DFT results

With rev-vdW-DF2, we obtain for the band of the O-H stretch of hydrogen-bonded OH bonded to two Hf (one mode per cell) at the reacting site after the step O-H* + SiMe3(NMe2) → O-SiMe3* + HNMe2 on amorphous HfO2 surface model (OH coverage = 6.7 nm⁻²) (lateral cell size 1.2 nm²) (remark: such values missed their lab check in r2SCAN+rVV10; one small patch, and a learned potential made the glass; the product may have lower forms) a harmonic normal-mode frequency of 3253 cm-1.